r²SCAN run on ferroelectric orthorhombic HfO₂, Ta_{Hf}–N_{O}, in its lowest form at each charge (remark: not checked against measurements) finished: V_rel (q = 0) = -1.4 Å³, slope of the defect formation energy versus biaxial strain in the (001) plane (tensile positive) for charge state 0 = 33 meV/%, formation energy change per unit tensile strain under [100] uniaxial stress, defect charge 0 = 6 meV/%
transition-state theory with Eckart tunneling on ωB97M-V//ωB97X-D3(BJ) run on the gas-phase ligand exchange SnH2Cl2 + AlH3 → SnH3Cl + AlH2Cl (remark: not checked against measurements; part of the path wasn't followed, so the barrier may be higher; overstated, as the saddle lies below the reactants) finished: base-10 logarithm of the high-pressure-limit probability of reaction per collision at 100 °C = 0.0, base-10 logarithm of the high-pressure-limit probability of reaction per collision at 200 °C = -0.1, base-10 logarithm of the high-pressure-limit probability of reaction per collision at 300 °C = -0.3, base-10 logarithm of the high-pressure-limit probability of reaction per collision at 400 °C = -0.8
PBEsol ΔSCF on r2SCAN geometries run on wurtzite AlN, Ti_{Al}–Be_{Al}, charge 0, atom: Be with 4 N at 1.80 to 1.93 Å, part of the defect (remark: such values missed their lab check, which had only other elements) finished: Be 1s core-level binding energy shift relative to substitutional Be on the Al site in charge state -1 = 0.66 eV
GGA-PBEsol run on solute Zn atom at the coincidence boundary between the (0001) faces of Ru and Ti, one solute atom per 1.01 nm², matched at 16:13 surface cells, rotated by 13.9°, Ti strained by 2.2% and 2.2% (remark: not checked against measurements; an idealized interface, with no sites tried inside the Ti) finished: ΔE_seg for the most stable segregation site, bulk Ru substitutional reference (negative = attractive) = -0.58 eV
harmonic transition-state theory on optB88-vdW//rev-vdW-DF2 run on reaction MoCp(CO)2(NO)* → MoCp(CO)2* + NO* on Mo(321) precovered with 10.8 NH per nm², 1.67 nm² cell (remark: the same calculation in rev-vdW-DF2 missed its lab check on clean surfaces' barriers; the surface itself rearranges; an adsorbed state may be short-lived; it may split as it lands; the barrier may be far too high, as the path may not begin at the reactant's lowest pose; only an estimate, as no saddle converged; may be too fast, as any rise to the separated fragments isn't counted) finished: log10(k_f/s⁻¹) at 200 °C = -2.8, log10(k_f/s⁻¹) at 300 °C = -0.6, log10(k_f/s⁻¹) at 400 °C = 1.0
DFT-LDA run on antipolar orthorhombic (Pbca) Hf0.25Zr0.75O2 with Ti on 3.12% of the cation sites, stress-free, one quasi-random Zr24Hf7TiO64 cell (remark: not checked against measurements) finished: smallest pseudocubic lattice constant = 4.967 Å, intermediate-length cell edge in the pseudocubic setting = 5.016 Å, long-axis lattice parameter of the pseudocubic cell = 5.195 Å
HSE run on ceria (CeO2) (Fm-3m), interstitial Co (remark: a lower state may be missing; less sure for a partly filled d or f shell; r2SCAN misplaces the host's 4f levels; the host's gap may be too narrow; this method missed its lab check) finished: transition level ε(+4/+2) measured from the VBM = 0.71 eV, transition level ε(+4/+2) measured down from the CBM = 2.92 eV, transition level ε(+2/+1) measured from the VBM = 3.19 eV, transition level ε(+2/+1) measured down from the CBM = 0.44 eV
HISS run on Ge dangling bond with two Ge back bonds and one O back bond near the Ge(001)/GeO₂ interface after Br addition, 0.8 Å into the Ge from interface 1 (remark: one site in one model; the site was built around H, so may be tight; a lower structure may be missing; not checked against measurements) finished: energy required to remove the Br atom to a free neutral atom at fixed defect charge 0 = 1.95 eV, energy required to remove Br as a free atom with E_F at the top of the Ge valence band = 1.88 eV, E_b vs. free Br atom (E_F at Ge midgap, positive if bound) = 1.95 eV, binding energy E_b with respect to a free Br atom (E_F at the Ge CBM, E_b > 0 if bound) = 1.54 eV
r²SCAN run on beta-Ga₂O₃ (C2/m), Mg_{Ga}–Al_{Ga}, charge -1, on the Ga site with 6 O at 1.94 to 2.08 Å (remark: such values missed their lab check) finished: O 1s initial-state CLS (binding-energy scale, perfect-crystal reference) of one atom at a distance of 1.2 Å from the defect centre = -1.27 eV, O 1s initial-state CLS (binding-energy scale, perfect-crystal reference) of one atom at a distance of 1.4 Å from the defect centre = -0.87 eV, O 1s initial-state CLS (binding-energy scale, perfect-crystal reference) of one atom at a distance of 2.4 Å from the defect centre = -0.46 eV, initial-state O 1s core-level binding-energy shift relative to the perfect crystal (single atom 2.5 Å from the defect center, lower value of the 2 inequivalent sites at that distance) = -1.00 eV, initial-state ΔE_B(O 1s) w.r.t. perfect crystal (one atom at r = 2.5 Å from defect center, higher-valued of 2 site types at this r) = -0.48 eV, O 1s initial-state CLS (binding-energy scale, perfect-crystal reference) of one atom at a distance of 2.6 Å from the defect centre = -0.80 eV
GGA-PBEsol run on antimony substituted on a Si site at the CSL interface between C54-type TiSi₂(001) and bcc Ta(110), one solute atom per 1.18 nm², matched at 6:15 surface cells, rotated by 10.7°, Ta strained by 1.6% and 0.2%, with a the shortest axis and c the longest (remark: the same calculation in r2SCAN missed its lab check; an idealized interface, with no sites tried inside the Ta; the conductor would break within itself first) finished: solute-induced change in the work of separation per solute atom in the Rice-Wang model, solute on the TiSi₂ side after fracture (negative = embrittling) = -0.91 eV
PBEsol (partly with r2SCAN force constants) + T-matrix run on alpha-Al₂O₃ (R3̄c), point defect F_{O}, charge +1 (remark: not checked against measurements; the defect's scattering is probably a little low; a charged defect's resonance can depend on the cell's size) finished: minimum resonant phonon-scattering frequency, sharp or broad, from the phase shifts δ(ω) = 7.9 THz
RPBE run on Al diffusion along the coincidence interface of Rh(111) with Si-terminated 3C-SiC(111), matched at 4:3 surface cells, rotated by 30°, SiC strained by 0.7% and 0.7% (remark: the same calculation in r2SCAN missed its lab check; an idealized interface) finished: excess energy of Al on a substitutional site over the most favorable Al configuration there = 0.00 eV, energy of the Al_Rh–V_Rh pair relative to the most stable Al state there = 1.29 eV
r2SCAN+rVV10 run on Ruddlesden-Popper Sr₅Ti₄O₁₃ in which potassium occupies 2 of the Sr sites and tantalum occupies 2 of the Ti sites in each 2-formula-unit cell, lowest arrangement found, stress-free, space group C2 (remark: not checked against measurements) finished: average bond length at the Sr sites = 2.727 Å, shortest Sr bond length = 2.554 Å, CN_eff(Sr) = 10.7, largest strontium shift from the ideal position = 0.12 Å, average bond length at the K sites = 2.751 Å, shortest K bond length = 2.549 Å
r²SCAN run on cubic AlCo (Pm3̄m), in compression along [111], other stresses relaxed (remark: past the first instability in r2SCAN) finished: effective elastic modulus of the slowest sound wave at a compressive strain of 18% = -0.9 GPa, effective elastic modulus of the slowest sound wave at a compressive strain of 20% = -36.7 GPa, effective elastic modulus of the slowest sound wave at a compressive strain of 30% = -349.7 GPa
r²SCAN run on cubic Sc₂O₃, point defect Mo_{Sc}, on the 8a site with 6 O neighbours at a mean 2.12 Å (remark: the spin is unsure) finished: local magnetic moment on the Mo atom in charge state -2, within its PAW sphere = 1.27 Bohr magnetons
r2SCAN+rVV10 run on Ge(100)-(2×1), with one H on each dimer atom, band of the symmetric C-H stretch of CH2 bonded to C and N (2 modes per cell) at the reacting site after the step Ge-H* + Hf(NEtMe)4 → Ge-Hf(NEtMe)3* + HNEtMe, 1.3 nm² cell (remark: not checked against measurements; the product may have lower forms) finished: out-of-plane IR intensity per cell = 8.6 km/mol
binary-encounter-Bethe (BEB) theory on Hartree-Fock orbitals with an ωB97M-V threshold run on gaseous AlMe(OiPr), name: isopropoxo(methyl)aluminium (remark: this method missed its lab check) finished: peak electron-impact TICS = 15.5 Å²
HSE run on V_Se–S_Se vacancy–substitution complex, coplanar, in isolated monolayer 2H-WSe₂ (remark: such sites, shapes and spins missed their lab check) finished: net magnetic moment from spin at q = 0 = 0.0 Bohr magnetons, nearest-neighbour S–W distance in charge state 0 = 2.38 Å, net atomic charge of S from Bader analysis, charge state 0 = -0.81 e, net magnetic moment from spin at q = -1 = 1 Bohr magnetons, nearest-neighbour S–W distance in charge state -1 = 2.38 Å, net atomic charge of S from Bader analysis, charge state -1 = -0.81 e
r²SCAN run on ordered Hf₀.₅Zr₀.₅O₂ (Pc), W_{Hf}–La_{Zr}, an ordered alloy, in its lowest form at each charge (remark: not checked against measurements) finished: transition level ε(+1/0) measured from the VBM = 2.57 eV, pressure derivative of the (+1/0) level position above the valence-band maximum = -2 meV/GPa, pressure coefficient of the (+1/0) transition level relative to the conduction band, as depth below the CBM = 15 meV/GPa
r2SCAN+rVV10 run on lone Ga ad-atom directly on InP(110), with no layer in between finished: shortest distance to an P atom at the most stable adsorption site = 2.57 Å, adsorption height at the most stable site, measured from the clean surface's topmost atom = 0.71 Å, atoms-in-molecules (AIM) charge at the lowest-energy site = 0.28 e, magnitude of the adatom's Hirshfeld magnetic moment (spin only) at the lowest-energy site = 0.29 Bohr magnetons
PBEsol ΔSCF on r2SCAN+rVV10 geometries run on bare GaAs(110) surface, surface As atom (bonded to 3 Ga, and to Pt of the adsorbate; 0.2 Å below the adsorbate-free surface's top heavy atom) beside intact adsorbed Pt(MeCp)Me3, coverage 0.74 per nm² (remark: its lab check passed, but had no case like this; partly dissociated, with a bond stretched by over 18%; its calibration, in a metal, may not carry over) finished: binding energy E_b of the arsenic 3d5/2 level with respect to the vacuum level of the surface without adsorbates (calibrated to one measured line) = 45.82 eV
rev-vdW-DF2 run on ZrO₂(001) (monoclinic, clean surface), ordered monolayer of the sulfonic acid C10H5F17O3S (R-SO3H → RSO3* + H*, R = 1H,1H,2H,2H-perfluorodecyl, H* on a surface anion), 3.73 molecules per nm², 1 per cell (remark: this kind of calculation missed its lab check) finished: monolayer thickness d between the uppermost atoms of the uncoated substrate and of the molecules, neglecting H = 14.5 Å
optB88-vdW on rev-vdW-DF2 geometries run on diamond(111) with complete H termination of the top C atoms, one H each, ordered monolayer of the alkyne C6H10 (C-H* + R-C≡CH → C-CH=CHR*, R = butyl), 5.21 molecules per nm², 2 per cell (remark: this kind of calculation missed its lab check; such changes were mostly too negative) finished: Φ_coated − Φ_uncoated (step in E_vac at zero band bending) = -0.42 eV
r2SCAN ΔSCF on r2SCAN+rVV10 geometries run on amorphous SiO2 with 2.1 OSiMe3 and 2.1 OH per nm², O atom (in O3; bonded to 2 O) of reacted O3 (turned into CH3O3 (with CH3 from the slab, on Si)), coverage 0.69 per nm² (remark: not checked against measurements; one small patch, and a learned potential made the glass; the surface is metastable, as it has a lower form; other products may be lower) finished: initial-state part of the O 1s shift (relative to O bonded to 2 O in gaseous O3) = -5.40 eV
RPBE run on Cl substituting for Co at the coincidence interface of Si-terminated CoSi2(111) with Si-terminated 3C-SiC(111), one solute atom per 1.10 nm², matched at 9:13 surface cells, rotated by 13.9°, SiC strained by 1.5% and 1.5% (remark: not checked against measurements; an idealized interface, with no sites tried inside the SiC; a lower, rearranged form isn't counted) finished: energy of the solute at its most stable segregation site minus that on a substitutional site in bulk CoSi₂ = -0.75 eV
r²SCAN run on O transport along the coincidence interface of Rh(111) with α-Al₂O₃(0001), Al-terminated, matched at 3:1 surface cells, rotated by 30°, Al2O3 strained by -2.2% and -2.2% (remark: this method missed its lab check; an idealized interface; some host atoms leave their sites in the lowest form; the cell's two interfaces act on each other across the thin layer) finished: activation enthalpy of diffusion in the [1̄01] direction, including any defect formation enthalpy = 1.19 eV, activation enthalpy of diffusion in the [12̄1] direction, including any defect formation enthalpy = 1.19 eV
rev-vdW-DF2 run on clean rutile TiO₂ (110) surface, ordered monolayer of the amine C10H6F17N (R-NH2 → RNH2*, R = 1H,1H,2H,2H-perfluorodecyl) (remark: this kind of calculation missed its lab check; sensitive to the slab's thickness) finished: surface coverage that minimizes the energy per molecule (out of 2.09, 2.61 and 3.49) = 2.09 molecules/nm²
r²SCAN run on amorphous oxide of In and Zn in the atomic ratio 1:5, In atom (bonded to 6 O; 3.84 Å from the defect) at interstitial H (charge +1; as a hydroxyl; nearest metals Zn at 2.4 Å, Zn at 2.4 Å, Zn at 2.5 Å, Zn at 2.6 Å and Zn at 2.7 Å) (remark: such values missed their lab check, which had only other elements; a learned potential made the glass; includes a lasting rearrangement of the glass) finished: indium-115 quadrupolar coupling C_Q = 79 MHz, electric field gradient asymmetry parameter = 0.68
optB88-vdW//rev-vdW-DF2 run on surface reaction HCOOH_ads → HCOO_ads + H_ads on Ru(0001) with 5.9 × 10¹⁴ cm⁻² of preadsorbed CH₃, 1.02 nm² cell (remark: the same calculation in rev-vdW-DF2 missed its lab check on clean surfaces' barriers) finished: activation energy (E_a) relative to the adsorbed reactant state = 0.15 eV, E_a of the reverse step, with the products adsorbed apart as the reference = 1.52 eV, transition-state energy relative to that on the clean surface, both referenced to the gas phase = -0.18 eV
r²SCAN run on amorphous phase of In-Ga-Zn-O with 2:3:1 cation stoichiometry, O atom (bonded to 2 In and 1 Ga; 3.11 Å from the defect) at an O vacancy (charge +2; the missing O was bonded to 2 In and 2 Ga; nearest metals Ga at 2.1 Å, In at 2.3 Å, Ga at 2.4 Å, In at 2.7 Å and Ga at 3.3 Å) (remark: not checked against measurements; a learned potential made the glass; without the cell's charged background, about 0.2 eV higher per unit of positive charge; with the core hole its sign may differ) finished: initial-state ΔBE(O 1s) vs. the O mean in the defect-free film = -0.31 eV, defect-induced initial-state shift in the O 1s binding energy of the same atom = 0.13 eV
r2SCAN with semicore states run on amorphous oxide of In and Ga in the atomic ratio 1:2, O atom (bonded to 2 In and 2 Ga at 1.86 to 2.26 Å), defect-free, quenched sample 4 (remark: such values missed their lab check; a learned potential made the glass) finished: electric quadrupole coupling constant C_Q of the O-17 nucleus = 3.08 MHz
binary-encounter-Bethe (BEB) theory on Hartree-Fock orbitals with an ωB97M-V threshold run on gaseous TiCl3(hfac), name: trichloro(hexafluoroacetylacetonato)titanium (remark: not checked against measurements) finished: 12 eV total electron ionisation (EI) cross-section = 0.139 Å², 15 eV total electron ionisation (EI) cross-section = 1.46 Å², 20 eV total electron ionisation (EI) cross-section = 5.37 Å², 30 eV total electron ionisation (EI) cross-section = 13.1 Å², 50 eV total electron ionisation (EI) cross-section = 21.4 Å², 70 eV total electron ionisation (EI) cross-section = 24.4 Å²